1. planar-constrained hexagonal h-AlN with 8.33% of the cations replaced by Zn and 8.33% by Zr, epitaxially strained to the (0001) plane of the wurtzite phase at -3% biaxial strain, single Al40Zn4Zr4N48 SQS: r2SCAN+rVV10 (remark: not checked against measurements) energy relative to the wurtzite film 584.1 meV per formula unit
2. planar-constrained hexagonal h-AlN with 8.33% of the cations replaced by Zn and 8.33% by Hf, epitaxially strained to the (0001) plane of the wurtzite phase at +1% biaxial strain, single Al40Zn4Hf4N48 SQS: DFT-LDA (remark: not checked against measurements) energy relative to the wurtzite film 261.8 meV per formula unit
3. layered hexagonal (held flat) ZnO with Cd on 8.33% of the cation sites, clamped to the wurtzite phase's (0001) plane at -3% biaxial strain, one quasi-random Zn44Cd4O48 cell: r²SCAN (remark: not checked against measurements) energy relative to the wurtzite film 353.0 meV per formula unit
4. planar-constrained hexagonal h-ZnO with 25% of the cations replaced by Cd, epitaxially strained to the (0001) plane of the wurtzite phase at +2% biaxial strain, single Zn36Cd12O48 SQS: r2SCAN+rVV10 (remark: not checked against measurements) energy relative to the wurtzite film 136.2 meV per formula unit